Relaxed structures from a DFT study of W on Zn's site in MgZn7Se8 (F-43m)

They can include metastable forms and reference structures, such as a clean host or a free molecule. Learned potentials proposed many of the starting structures, and made any amorphous part.

A periodic cell (Mg4Se32WZn27, charge -1, net moment 5 μB), relaxed in HSE06:
64
Lattice="0 11.4043 0 -11.4043 0 0 0 0 11.4043" pbc="T T T"
Zn -0.008 5.698 0.003
Zn -5.706 11.396 0.003
Se -4.271 1.416 1.409
Se -9.948 1.456 1.45
Se -7.154 4.25 1.443
Se -1.414 4.261 1.409
Se -9.988 7.133 1.409
Se -4.239 7.165 1.449
Se -7.142 9.99 1.409
Se -1.448 9.956 1.443
Zn -2.848 0.001 2.843
Zn -5.687 2.863 2.847
Zn -8.54 5.717 2.847
Zn -2.843 5.692 2.838
Zn -11.403 8.556 2.842
Zn -5.711 8.561 2.838
Zn -8.554 0.002 2.85
Zn -11.402 2.85 2.85
Se -7.156 1.462 4.235
Se -9.942 4.248 4.235
Se -4.222 4.244 4.218
Se -7.16 7.182 4.219
Se -1.453 7.165 4.235
Se -4.239 9.95 4.235
Se -1.414 1.416 4.265
Se -9.988 9.99 4.265
Mg -5.696 0.007 5.691
Zn -8.571 2.833 5.7
Zn -2.851 2.863 5.683
Mg -11.397 5.708 5.691
Zn -8.541 8.553 5.683
Zn -2.844 8.56 5.707
Zn -0.008 11.396 5.7
W -5.776 5.628 5.764
Se -10 1.404 7.128
Se -1.447 4.25 7.149
Se -7.153 9.956 7.149
Se -1.414 9.989 7.137
Se -4.239 1.462 7.151
Se -7.239 4.164 7.236
Se -9.942 7.164 7.151
Se -4.226 7.178 7.152
Zn -2.855 0.002 8.549
Zn -0.002 2.852 8.547
Zn -2.852 5.717 8.535
Zn -11.402 8.549 8.549
Zn -5.687 8.551 8.535
Zn -8.552 11.402 8.547
Zn -5.705 2.832 8.568
Zn -8.572 5.699 8.568
Se -1.454 1.456 9.943
Se -4.239 4.248 9.937
Se -7.156 7.164 9.937
Se -9.948 9.949 9.943
Se -7.134 1.404 9.995
Se -10 4.27 9.995
Se -1.414 7.133 9.983
Se -4.27 9.99 9.983
Mg -11.398 0.006 11.393
Zn -2.855 2.849 11.397
Zn -8.552 2.852 11.402
Mg -5.696 5.708 11.392
Zn -8.554 8.549 11.397
Zn -2.848 8.556 11.398

A periodic cell (Mg4Se32WZn27, charge -2), relaxed in HSE06:
64
Lattice="0 11.4043 0 -11.4043 0 0 0 0 11.4043" pbc="T T T"
Zn -5.707 0 0
Zn -0.001 5.7 -0.001
Se -4.269 1.433 1.409
Se -9.936 1.47 1.441
Se -7.145 4.262 1.442
Se -1.409 4.265 1.409
Se -9.973 7.137 1.408
Se -7.141 9.996 1.41
Se -1.445 9.962 1.443
Se -4.234 7.173 1.454
Zn -8.542 0.015 2.842
Zn -2.85 0.009 2.848
Zn -11.395 2.861 2.842
Zn -5.643 2.901 2.848
Zn -8.509 5.76 2.849
Zn -11.393 8.56 2.846
Zn -2.854 5.68 2.854
Zn -5.731 8.548 2.857
Se -7.128 1.474 4.217
Se -9.935 4.275 4.217
Se -1.453 7.173 4.232
Se -4.236 9.95 4.234
Se -1.411 1.432 4.269
Se -4.327 4.358 4.328
Se -7.052 7.074 4.33
Se -9.972 9.996 4.268
Zn -2.849 2.9 5.644
Zn -8.508 8.555 5.645
Mg -5.685 0.006 5.684
Zn -0.001 0 5.705
Zn -8.575 2.831 5.658
Mg -11.4 5.721 5.683
Zn -2.856 8.549 5.725
W -5.839 5.566 5.836
Se -4.33 7.073 7.044
Se -9.978 1.428 7.119
Se -4.218 1.472 7.128
Se -1.443 4.262 7.144
Se -9.936 7.188 7.13
Se -7.145 9.962 7.144
Se -1.412 9.995 7.139
Se -7.242 4.163 7.245
Zn -8.536 0.013 8.534
Zn -2.841 0.014 8.542
Zn -11.391 2.872 8.533
Zn -2.852 5.761 8.505
Zn -11.395 8.563 8.544
Zn -5.643 8.554 8.503
Zn -5.658 2.828 8.578
Zn -8.575 5.75 8.576
Se -1.44 1.472 9.933
Se -4.217 4.276 9.935
Se -7.129 7.19 9.934
Se -9.936 9.964 9.934
Se -7.123 1.428 9.977
Se -9.977 4.285 9.977
Se -1.412 7.136 9.972
Se -4.27 9.996 9.97
Mg -11.394 0.012 11.393
Zn -8.536 2.871 11.392
Zn -2.841 2.861 11.392
Mg -5.684 5.722 11.399
Zn -8.544 8.565 11.392
Zn -2.85 8.559 11.394

A periodic cell (Mg4Se32WZn27, charge -2, net moment 4 μB), relaxed in HSE06:
64
Lattice="0 11.4043 0 -11.4043 0 0 0 0 11.4043" pbc="T T T"
Zn -5.703 -0.001 0.001
Zn -0.003 5.703 0.001
Se -4.268 1.425 1.406
Se -9.939 1.467 1.445
Se -7.147 4.26 1.442
Se -1.41 4.27 1.41
Se -9.981 7.138 1.405
Se -4.233 7.174 1.444
Se -7.136 9.995 1.41
Se -1.442 9.964 1.441
Zn -8.547 0.01 2.847
Zn -2.839 0.015 2.837
Zn -11.397 2.858 2.847
Zn -5.675 2.879 2.841
Zn -8.528 5.731 2.842
Zn -2.838 5.7 2.838
Zn -11.391 8.568 2.837
Zn -5.707 8.567 2.839
Se -7.144 1.472 4.228
Se -9.935 4.262 4.228
Se -4.224 4.261 4.225
Se -7.145 7.181 4.226
Se -1.445 7.175 4.232
Se -4.232 9.961 4.232
Se -1.407 1.424 4.266
Se -9.981 10 4.266
Mg -5.691 0.014 5.69
Zn -0.003 -0.001 5.702
Zn -8.564 2.842 5.69
Zn -2.84 2.878 5.675
Mg -11.392 5.715 5.69
Zn -8.529 8.566 5.674
Zn -2.841 8.565 5.708
W -5.799 5.606 5.783
Se -9.993 1.413 7.122
Se -4.229 1.472 7.143
Se -1.442 4.26 7.146
Se -9.935 7.177 7.143
Se -4.232 7.174 7.139
Se -7.147 9.964 7.146
Se -1.411 9.995 7.134
Se -7.251 4.156 7.253
Zn -8.54 0.014 8.539
Zn -2.847 0.009 8.547
Zn -11.391 2.866 8.539
Zn -2.843 5.732 8.526
Zn -11.398 8.558 8.547
Zn -5.673 8.563 8.525
Zn -5.691 2.839 8.567
Zn -8.567 5.716 8.567
Se -1.445 1.467 9.938
Se -4.229 4.262 9.934
Se -7.144 7.178 9.934
Se -9.94 9.96 9.938
Se -7.125 1.412 9.993
Se -9.994 4.281 9.993
Se -1.407 7.139 9.98
Se -4.267 9.999 9.98
Mg -11.392 0.014 11.391
Zn -8.54 2.867 11.391
Zn -2.847 2.858 11.396
Mg -5.691 5.715 11.39
Zn -8.548 8.559 11.396
Zn -2.839 8.568 11.39

A periodic cell (Mg4Se32WZn27, net moment 2 μB), relaxed in HSE06:
64
Lattice="0 11.4043 0 -11.4043 0 0 0 0 11.4043" pbc="T T T"
Zn -8.551 2.853 0.001
Zn -0.008 5.701 0.009
Zn -5.701 11.395 0.006
Se -4.278 1.436 1.422
Se -7.149 4.254 1.442
Se -1.425 4.272 1.42
Se -9.972 7.127 1.425
Se -4.237 7.168 1.428
Se -7.131 9.979 1.418
Se -1.448 9.958 1.441
Se -9.946 1.456 1.45
Zn -8.553 -0.001 2.846
Zn -2.844 0.011 2.838
Zn -11.396 2.855 2.845
Zn -5.709 2.854 2.844
Zn -2.844 5.72 2.828
Zn -5.676 8.572 2.826
Zn -0.002 8.556 2.841
Zn -8.524 5.722 2.851
Se -7.155 1.456 4.24
Se -9.939 4.258 4.232
Se -1.45 7.161 4.237
Se -4.24 9.969 4.231
Se -1.418 1.432 4.265
Se -4.288 4.329 4.265
Se -7.049 7.122 4.276
Se -9.974 9.977 4.266
Mg -5.695 0.006 5.693
Zn -8.611 2.798 5.675
Zn -2.853 2.871 5.667
Mg -11.397 5.708 5.69
Zn -8.522 8.548 5.666
Zn -2.837 8.579 5.678
Zn -0.007 11.394 5.694
W -5.793 5.587 5.828
Se -10.001 1.405 7.136
Se -4.235 1.463 7.138
Se -1.452 4.255 7.142
Se -4.272 7.146 7.076
Se -9.938 7.169 7.138
Se -7.149 9.954 7.144
Se -1.419 9.983 7.129
Se -7.249 4.145 7.251
Zn -2.852 0.004 8.54
Zn -0.016 2.849 8.547
Zn -2.847 5.718 8.535
Zn -11.395 8.553 8.543
Zn -5.709 8.559 8.55
Zn -8.552 11.395 8.545
Zn -5.664 2.79 8.606
Zn -8.614 5.723 8.6
Se -1.463 1.457 9.944
Se -4.238 4.258 9.938
Se -7.155 7.157 9.943
Se -9.944 9.947 9.943
Se -7.135 1.408 9.991
Se -10.002 4.261 9.994
Se -1.417 7.128 9.967
Se -4.276 9.98 9.965
Mg -11.399 0.007 11.39
Zn -2.854 2.858 11.398
Mg -5.693 5.706 11.395
Zn -8.554 8.55 11.401
Zn -2.842 8.559 11.384

A periodic cell (Mg4Se32WZn27, net moment 4 μB), relaxed in HSE06 with forces of up to 0.15 eV/Å left:
64
Lattice="0 11.4043 0 -11.4043 0 0 0 0 11.4043" pbc="T T T"
Zn -0.008 5.703 0.01
Zn -8.556 8.549 0.002
Zn -5.703 11.393 0.007
Se -4.27 1.416 1.403
Se -7.153 4.247 1.436
Se -1.422 4.276 1.42
Se -9.972 7.124 1.431
Se -4.229 7.167 1.432
Se -7.131 9.979 1.419
Se -1.441 9.953 1.446
Se -9.945 1.457 1.458
Zn -2.839 0.01 2.835
Zn -5.714 2.825 2.814
Zn -11.396 2.861 2.847
Zn -8.529 5.7 2.847
Zn -2.846 5.711 2.831
Zn -5.661 8.584 2.814
Zn -0.001 8.551 2.847
Zn -8.556 11.397 2.848
Se -7.158 1.452 4.232
Se -9.93 4.25 4.242
Se -4.281 4.255 4.193
Se -7.073 7.156 4.24
Se -1.462 7.159 4.239
Se -4.229 9.965 4.233
Se -1.416 1.432 4.266
Se -9.973 9.968 4.273
Mg -5.695 0.007 5.691
Zn -8.587 2.799 5.687
Zn -2.858 2.861 5.67
Mg -11.397 5.709 5.69
Zn -8.528 8.55 5.694
Zn -2.842 8.57 5.689
Zn -0.008 11.391 5.695
W -5.787 5.623 5.79
Se -10.01 1.407 7.13
Se -4.237 1.466 7.144
Se -1.472 4.263 7.135
Se -9.929 7.157 7.147
Se -1.419 9.981 7.124
Se -7.24 4.149 7.248
Se -4.271 7.21 7.15
Se -7.152 9.96 7.15
Zn -2.85 0.002 8.542
Zn -0.023 2.858 8.54
Zn -2.853 5.726 8.541
Zn -11.395 8.551 8.537
Zn -8.561 11.399 8.543
Zn -5.68 2.791 8.607
Zn -8.587 5.711 8.599
Zn -5.713 8.586 8.576
Se -1.461 1.46 9.939
Se -4.237 4.253 9.934
Se -7.158 7.166 9.946
Se -9.944 9.941 9.942
Se -7.142 1.401 9.997
Se -10.01 4.269 9.991
Se -1.414 7.132 9.968
Se -4.269 9.999 9.983
Mg -11.396 0.008 11.39
Zn -8.561 2.854 11.401
Zn -2.85 2.856 11.399
Mg -5.694 5.708 11.391
Zn -2.838 8.564 11.387

A periodic cell (Mg4Se32WZn27, charge -1, net moment 3 μB), relaxed in HSE06 with forces of up to 0.10 eV/Å left:
64
Lattice="0 11.4043 0 -11.4043 0 0 0 0 11.4043" pbc="T T T"
Zn -8.555 8.559 0.015
Se -4.287 1.4 1.386
Se -7.179 4.269 1.438
Se -1.383 4.268 1.379
Se -9.965 7.13 1.444
Se -7.126 9.971 1.441
Se -9.944 1.454 1.458
Se -4.251 7.191 1.454
Se -1.451 9.959 1.457
Zn -5.748 2.844 2.807
Zn -2.762 5.767 2.769
Zn -2.853 0.017 2.85
Zn -0.01 2.845 2.853
Zn -8.506 5.723 2.907
Zn -5.729 8.526 2.905
Zn -11.4 8.559 2.852
Zn -8.558 11.392 2.858
Se -4.077 4.156 3.999
Se -7.172 1.461 4.238
Se -9.958 4.255 4.231
Se -4.245 9.958 4.24
Se -1.431 1.434 4.297
Se -1.455 7.186 4.26
Se -9.978 9.972 4.279
Se -7.062 7.06 4.373
W -5.601 5.252 5.619
Mg -5.7 0.011 5.696
Zn -8.563 2.872 5.696
Zn -2.88 2.905 5.744
Mg -11.394 5.716 5.705
Zn -8.518 8.546 5.69
Zn -2.893 8.55 5.737
Zn -0.01 11.396 5.699
Se -10 1.421 7.119
Se -4.333 7.117 7.08
Se -1.431 9.986 7.132
Se -4.248 1.455 7.166
Se -7.285 4.256 7.246
Se -1.447 4.274 7.17
Se -9.955 7.195 7.16
Se -7.166 9.975 7.16
Zn -11.403 2.865 8.543
Zn -5.697 2.901 8.525
Zn -2.913 5.736 8.495
Zn -5.681 8.562 8.514
Zn -8.563 0.022 8.556
Zn -8.615 5.752 8.615
Zn -0.017 8.563 8.562
Zn -2.858 11.4 8.555
Se -1.458 1.465 9.937
Se -4.242 4.265 9.947
Se -7.153 7.192 9.948
Se -7.119 1.438 9.975
Se -10.002 4.273 10.002
Se -1.437 7.128 9.973
Se -9.946 9.953 9.952
Se -4.275 9.974 9.977
Mg 0 0.011 11.397
Zn -8.557 2.853 11.398
Zn -2.861 2.854 11.399
Zn -11.394 5.719 11.401
Mg -5.698 5.719 11.4
Zn -2.847 8.563 11.4
Zn -5.714 11.384 11.39

A periodic cell (Mg4Se32WZn27, charge -1, net moment 5 μB), relaxed in HSE06 with forces of up to 0.10 eV/Å left:
64
Lattice="0 11.4043 0 -11.4043 0 0 0 0 11.4043" pbc="T T T"
Zn -8.556 8.567 0.016
Se -4.281 1.399 1.397
Se -7.17 4.261 1.443
Se -1.386 4.263 1.38
Se -9.981 7.134 1.423
Se -4.248 7.188 1.445
Se -7.129 9.986 1.433
Se -9.941 1.458 1.461
Se -1.453 9.96 1.453
Zn -5.712 2.86 2.826
Zn -2.771 5.755 2.767
Zn -8.548 0.001 2.864
Zn -2.856 0.007 2.857
Zn -0.008 2.843 2.859
Zn -8.529 5.73 2.878
Zn -5.735 8.532 2.883
Zn -11.394 8.567 2.851
Se -4.09 4.195 4.061
Se -7.156 1.477 4.241
Se -9.954 4.257 4.234
Se -1.449 7.185 4.244
Se -4.25 9.946 4.243
Se -1.414 1.409 4.284
Se -7.106 7.101 4.293
Se -9.969 9.979 4.28
Mg -5.702 0.013 5.693
Zn -8.558 2.871 5.7
Zn -2.87 2.888 5.706
W -5.651 5.318 5.709
Mg -11.401 5.715 5.697
Zn -8.519 8.53 5.676
Zn -2.878 8.543 5.727
Zn -0.002 11.39 5.7
Se -9.992 1.415 7.118
Se -4.286 7.119 7.111
Se -7.157 9.954 7.149
Se -1.433 9.989 7.128
Se -4.252 1.475 7.152
Se -1.457 4.266 7.158
Se -9.957 7.188 7.157
Se -7.296 4.22 7.282
Zn -8.553 0.01 8.548
Zn -2.867 0.006 8.543
Zn -5.709 2.88 8.544
Zn -0.006 2.855 8.537
Zn -2.877 5.735 8.53
Zn -5.683 8.54 8.52
Zn -8.619 5.749 8.617
Zn -0.016 8.57 8.556
Se -1.462 1.459 9.933
Se -4.241 4.259 9.947
Se -9.948 9.959 9.948
Se -7.124 1.416 9.984
Se -10.009 4.269 9.999
Se -1.424 7.139 9.98
Se -7.16 7.188 9.953
Se -4.28 9.981 9.966
Mg 0 0.015 11.4
Zn -8.551 2.85 11.399
Zn -2.862 2.848 11.399
Zn -11.399 5.716 11.397
Mg -5.702 5.715 11.4
Zn -2.851 8.57 11.395
Zn -5.713 11.384 11.394

A periodic cell (Mg4Se32WZn27, charge +1, net moment 1 μB), relaxed in HSE06:
64
Lattice="0 11.4043 0 -11.4043 0 0 0 0 11.4043" pbc="T T T"
Se -4.279 1.42 1.42
Se -7.157 4.244 1.44
Se -1.433 4.268 1.424
Se -9.98 7.124 1.422
Se -4.25 7.156 1.446
Se -1.454 9.946 1.446
Se -7.139 9.976 1.419
Se -9.953 1.455 1.451
Zn -5.739 2.814 2.816
Zn -0.008 2.84 2.846
Zn -8.593 5.652 2.811
Zn -2.823 5.732 2.814
Zn -5.681 8.583 2.813
Zn -0.007 8.551 2.841
Zn -8.566 11.398 2.842
Zn -2.851 11.394 2.839
Se -7.165 1.443 4.239
Se -9.958 4.239 4.243
Se -1.454 7.154 4.241
Se -4.249 9.951 4.239
Se -1.43 1.42 4.267
Se -4.288 4.264 4.278
Se -7.127 7.125 4.27
Se -9.983 9.974 4.267
Mg -5.702 0.001 5.694
Zn -8.589 2.811 5.669
Zn -2.824 2.814 5.729
Mg -11.403 5.702 5.694
W -5.7 5.706 5.69
Zn -8.586 8.579 5.726
Zn -2.822 8.582 5.67
Zn -0.004 11.399 5.696
Se -9.982 1.421 7.127
Se -1.449 4.245 7.147
Se -7.121 4.275 7.11
Se -4.28 7.125 7.117
Se -7.159 9.954 7.149
Se -1.428 9.976 7.127
Se -4.248 1.444 7.157
Se -9.956 7.154 7.152
Zn -0.006 2.84 8.549
Zn -5.679 2.814 8.58
Zn -8.594 5.733 8.585
Zn -2.82 5.652 8.584
Zn -0.006 8.55 8.552
Zn -5.736 8.578 8.577
Zn -8.563 11.394 8.552
Zn -2.852 11.398 8.556
Se -1.46 1.455 9.943
Se -7.161 7.153 9.949
Se -9.951 9.94 9.943
Se -7.139 1.422 9.971
Se -4.252 4.239 9.95
Se -9.98 4.266 9.97
Se -1.432 7.125 9.97
Se -4.279 9.974 9.973
Mg -11.403 -0.001 11.394
Zn -8.561 2.842 11.4
Zn -2.856 2.838 11.403
Mg -5.702 5.701 11.398
Zn -0.006 5.694 11.4
Zn -8.562 8.548 11.401
Zn -2.851 8.553 11.401
Zn -5.71 11.4 11.399

A periodic cell (Mg4Se32WZn27, charge +1, net moment 3 μB), relaxed in HSE06 with forces of up to 0.16 eV/Å left:
64
Lattice="0 11.4043 0 -11.4043 0 0 0 0 11.4043" pbc="T T T"
Zn -8.561 2.842 0
Se -4.279 1.432 1.422
Se -7.158 4.244 1.448
Se -1.428 4.272 1.418
Se -9.971 7.122 1.421
Se -4.243 7.162 1.435
Se -1.457 9.945 1.447
Se -7.134 9.98 1.411
Se -9.952 1.454 1.455
Zn -2.846 0.001 2.837
Zn -5.731 2.828 2.829
Zn -0.005 2.847 2.842
Zn -8.572 5.672 2.827
Zn -2.816 5.742 2.806
Zn -5.659 8.601 2.797
Zn 0.001 8.553 2.837
Zn -8.56 11.398 2.839
Se -7.161 1.448 4.24
Se -9.95 4.244 4.242
Se -1.445 7.161 4.234
Se -4.241 9.963 4.231
Se -1.432 1.433 4.27
Se -4.276 4.329 4.265
Se -7.067 7.145 4.252
Se -9.973 9.971 4.268
Zn -8.617 2.782 5.661
Zn -2.84 2.828 5.722
Mg -0.003 5.7 5.694
Zn -8.571 8.569 5.718
Zn -2.81 8.598 5.65
Mg -5.703 11.4 5.694
Zn -0.008 11.396 5.695
W -5.775 5.64 5.763
Se -9.997 1.406 7.131
Se -1.458 4.245 7.148
Se -4.266 7.142 7.059
Se -9.947 7.152 7.147
Se -7.158 9.947 7.149
Se -1.422 9.979 7.124
Se -4.249 1.448 7.152
Se -7.216 4.172 7.21
Zn -0.003 8.55 8.547
Zn -5.669 2.781 8.61
Zn -0.01 2.841 8.551
Zn -8.615 5.73 8.606
Zn -2.838 5.672 8.563
Zn -5.728 8.569 8.563
Zn -8.562 11.392 8.552
Zn -2.849 11.398 8.55
Se -1.465 1.454 9.942
Se -4.251 4.244 9.941
Se -7.157 7.152 9.939
Se -9.951 9.937 9.941
Se -7.141 1.405 9.987
Se -9.995 4.263 9.985
Se -1.431 7.123 9.961
Se -4.278 9.972 9.963
Zn -2.851 2.846 11.4
Mg -5.703 5.7 11.399
Zn -0.009 5.697 11.402
Zn -8.558 8.55 11.397
Zn -2.847 8.554 11.393
Zn -5.705 11.396 11.401
Mg 0 11.403 11.395

A periodic cell (Mg4Se32WZn27, charge +4), relaxed in DD-RSH-CAM with forces of up to 0.23 eV/Å left:
64
Lattice="0 11.4043 0 -11.4043 0 0 0 0 11.4043" pbc="T T T"
Zn -8.568 2.836 0.005
Zn -2.837 2.835 0
Zn -0.008 5.7 0.002
Zn -8.569 8.567 -0.001
Zn -5.704 11.395 0.003
Se -4.261 1.424 1.418
Se -7.137 4.266 1.415
Se -1.431 4.263 1.425
Se -9.98 7.142 1.418
Se -4.255 7.15 1.419
Se -7.141 9.972 1.426
Se -1.442 9.962 1.436
Se -9.952 1.452 1.452
Zn -5.844 2.712 2.706
Zn -8.692 5.56 2.704
Zn -2.724 5.838 2.719
Zn -5.567 8.679 2.721
Zn -0.004 2.837 2.832
Zn -0.001 8.572 2.826
Zn -8.567 11.399 2.831
Zn -2.831 11.402 2.826
Se -1.424 7.15 4.249
Se -4.254 9.981 4.249
Se -7.143 1.423 4.256
Se -1.423 1.425 4.256
Se -9.98 4.262 4.256
Se -4.348 4.334 4.344
Se -7.068 7.056 4.344
Se -9.978 9.98 4.256
Zn -8.729 2.675 5.535
Zn -2.726 8.678 5.562
W -5.68 5.731 5.676
Mg -0.001 5.709 5.69
Mg -5.695 11.403 5.691
Zn -0.008 11.396 5.698
Zn -2.709 2.71 5.842
Zn -8.692 8.692 5.84
Se -7.005 4.399 7.001
Se -9.986 1.418 7.148
Se -4.261 1.423 7.139
Se -1.42 4.266 7.134
Se -9.981 7.142 7.139
Se -4.349 7.056 7.062
Se -7.138 9.983 7.134
Se -1.431 9.973 7.135
Zn -0.01 2.835 8.563
Zn -0.005 8.568 8.563
Zn -8.569 11.393 8.563
Zn -2.836 11.398 8.563
Zn -5.539 2.674 8.726
Zn -2.712 5.56 8.686
Zn -8.728 5.863 8.722
Zn -5.844 8.691 8.687
Se -1.457 1.45 9.948
Se -9.954 9.947 9.949
Se -7.154 1.417 9.982
Se -9.986 4.25 9.98
Se -4.261 4.261 9.976
Se -7.143 7.142 9.975
Se -1.424 7.142 9.974
Se -4.262 9.98 9.975
Mg -11.396 0.008 11.393
Mg -5.695 5.71 11.399
Zn -2.832 8.572 11.402

A periodic cell (Mg4Se32WZn27, charge +3, net moment 1 μB), relaxed in DD-RSH-CAM with forces of up to 0.10 eV/Å left:
64
Lattice="0 11.4043 0 -11.4043 0 0 0 0 11.4043" pbc="T T T"
Zn -2.846 2.828 0.002
Zn -8.572 8.562 0.002
Se -9.954 1.448 1.449
Se -4.28 1.425 1.426
Se -7.149 4.258 1.419
Se -1.433 4.26 1.425
Se -9.979 7.131 1.425
Se -4.254 7.145 1.426
Se -7.136 9.969 1.424
Se -1.447 9.957 1.438
Zn -5.808 2.764 2.763
Zn -0.003 2.836 2.836
Zn -8.651 5.592 2.753
Zn -2.765 5.791 2.758
Zn -5.61 8.631 2.763
Zn -0.01 8.558 2.83
Zn -8.566 11.394 2.832
Zn -2.846 11.398 2.828
Se -7.153 1.425 4.254
Se -1.432 1.425 4.256
Se -9.977 4.254 4.257
Se -4.352 4.308 4.3
Se -7.056 7.078 4.296
Se -1.44 7.144 4.25
Se -9.98 9.969 4.256
Se -4.255 9.967 4.25
Zn -8.675 2.729 5.584
Zn -2.765 8.637 5.599
W -5.69 5.712 5.684
Mg -0.003 5.705 5.69
Mg -5.699 11.402 5.69
Zn -0.01 11.393 5.694
Zn -2.749 2.742 5.808
Zn -8.663 8.653 5.809
Se -9.986 1.42 7.137
Se -4.259 1.424 7.14
Se -7.026 4.343 7.076
Se -1.431 4.261 7.133
Se -9.977 7.139 7.14
Se -4.356 7.072 7.113
Se -7.148 9.974 7.135
Se -1.435 9.966 7.134
Zn -5.601 2.756 8.637
Zn -0.013 2.836 8.557
Zn -2.76 5.593 8.642
Zn -8.661 5.801 8.649
Zn -5.809 8.632 8.631
Zn -0.005 8.556 8.56
Zn -8.567 11.397 8.561
Zn -2.848 11.393 8.564
Se -1.457 1.445 9.947
Se -9.958 9.947 9.947
Se -7.14 1.428 9.964
Se -9.982 4.258 9.968
Se -4.257 4.251 9.971
Se -7.157 7.142 9.97
Se -1.431 7.132 9.97
Se -4.278 9.97 9.968
Mg -11.4 0.005 11.394
Zn -8.568 2.833 11.397
Mg -5.7 5.704 11.396
Zn -0.005 5.694 11.401
Zn -2.843 8.566 11.4
Zn -5.711 11.4 11.398

A periodic cell (Mg4Se32WZn27, charge +2, net moment 2 μB), relaxed in DD-RSH-CAM:
64
Lattice="0 11.4043 0 -11.4043 0 0 0 0 11.4043" pbc="T T T"
Zn -2.845 2.839 -0.001
Zn -8.564 8.559 -0.001
Zn -2.843 8.561 -0.001
Se -4.271 1.427 1.425
Se -9.954 1.45 1.448
Se -7.146 4.258 1.429
Se -1.428 4.269 1.424
Se -9.977 7.132 1.425
Se -4.254 7.15 1.436
Se -7.134 9.975 1.423
Se -1.446 9.958 1.441
Zn -5.775 2.789 2.788
Zn -0.004 2.84 2.84
Zn -8.615 5.629 2.787
Zn -2.795 5.761 2.79
Zn -5.643 8.609 2.79
Zn -0.004 8.56 2.838
Zn -8.564 11.399 2.84
Zn -2.844 11.399 2.839
Se -1.44 7.149 4.249
Se -4.255 9.963 4.25
Se -7.152 1.435 4.252
Se -1.43 1.428 4.266
Se -9.969 4.251 4.252
Se -4.296 4.287 4.29
Se -7.117 7.108 4.29
Se -9.976 9.974 4.266
Zn -8.611 2.792 5.634
Zn -2.795 8.609 5.637
Mg -5.698 0.002 5.693
Zn 0.001 0 5.698
Mg -11.402 5.706 5.694
W -5.688 5.715 5.684
Zn -2.792 2.789 5.769
Zn -8.615 8.611 5.769
Se -9.974 1.43 7.13
Se -4.256 1.435 7.148
Se -7.093 4.31 7.088
Se -1.433 4.258 7.141
Se -9.969 7.147 7.148
Se -4.295 7.109 7.113
Se -7.146 9.97 7.141
Se -1.428 9.976 7.128
Zn -5.639 2.793 8.607
Zn -0.002 2.842 8.556
Zn -2.792 5.629 8.611
Zn -8.611 5.764 8.607
Zn -5.775 8.611 8.611
Zn -0.004 8.559 8.558
Zn -8.562 11.402 8.556
Zn -2.845 11.399 8.558
Se -1.452 1.45 9.949
Se -9.954 9.952 9.949
Se -7.136 1.43 9.969
Se -9.974 4.268 9.969
Se -4.257 4.251 9.965
Se -7.153 7.147 9.965
Se -1.429 7.133 9.972
Se -4.271 9.974 9.972
Mg -11.399 0.005 11.395
Zn -5.705 0 11.399
Zn -8.562 2.842 11.401
Mg -5.698 5.706 11.398
Zn 0.001 5.699 11.399

A periodic cell (Mg4Se32WZn27, charge +1, net moment 3 μB), relaxed in DD-RSH-CAM:
64
Lattice="0 11.4043 0 -11.4043 0 0 0 0 11.4043" pbc="T T T"
Zn -8.555 2.848 0.009
Zn -0.008 5.708 0.004
Zn -5.695 11.396 0.004
Se -4.275 1.442 1.427
Se -7.14 4.263 1.439
Se -1.428 4.277 1.423
Se -9.962 7.128 1.427
Se -4.245 7.159 1.421
Se -7.127 9.976 1.423
Se -1.441 9.963 1.438
Se -9.954 1.45 1.454
Zn -8.545 0.002 2.845
Zn -2.841 0.01 2.835
Zn -5.722 2.847 2.834
Zn -11.402 2.858 2.845
Zn -8.557 5.682 2.834
Zn -2.814 5.755 2.808
Zn -11.393 8.563 2.835
Zn -5.648 8.59 2.807
Se -1.427 7.157 4.24
Se -4.247 9.977 4.24
Se -1.432 1.444 4.269
Se -7.142 1.454 4.25
Se -9.95 4.262 4.25
Se -4.276 4.355 4.269
Se -7.049 7.128 4.269
Se -9.96 9.972 4.269
Zn -2.817 8.587 5.641
Mg -5.696 0.005 5.691
Zn -8.624 2.78 5.66
Zn -2.841 2.849 5.717
Mg -11.399 5.707 5.69
Zn -8.555 8.563 5.717
Zn -0.007 11.396 5.687
W -5.799 5.604 5.792
Se -4.278 7.126 7.046
Se -9.997 1.406 7.136
Se -4.255 1.454 7.138
Se -1.444 4.264 7.136
Se -9.95 7.148 7.138
Se -7.14 9.96 7.136
Se -1.429 9.975 7.118
Se -7.238 4.166 7.238
Zn -2.85 0.001 8.54
Zn 0.001 8.553 8.541
Zn -5.663 2.778 8.624
Zn -0.013 2.848 8.55
Zn -8.626 5.74 8.624
Zn -2.84 5.681 8.554
Zn -5.723 8.563 8.554
Zn -8.556 11.391 8.55
Se -1.459 1.45 9.948
Se -4.255 4.261 9.949
Se -7.142 7.149 9.949
Se -9.953 9.945 9.948
Se -7.143 1.406 9.995
Se -9.998 4.261 9.995
Se -1.431 7.128 9.957
Se -4.276 9.972 9.957
Mg -11.396 0.008 11.391
Zn -2.85 2.856 11.398
Mg -5.696 5.708 11.397
Zn -8.548 8.554 11.398
Zn -2.839 8.564 11.389
